DFT results

We ran r2SCAN with HSE06 band edges on a C substitutional on N in β-tantalum oxide nitride and found that its E_ZPL (electron capture, initial charge 0) is 1.91 eV, its Franck–Condon shift for electron capture at charge 0 is 0.57 eV, its avg. phonon energy (e⁻ capture at q = 0) is 62 meV, its HR factor S, lower limit (e⁻ capture, charge state 0) is 9.1, its classical barrier for electron capture by multiphonon emission at a center of charge 0 is 0.80 eV and its PL peak position for radiative electron capture by the 0 charge state is 1.35 eV.
When the (110) surface of Cu2GaAlTe4 (I-4) (ending in CuGaTe2 over CuAlTe2, from the bulk band edges) is calculated with HSE06, the ionization energy is 5.2 eV.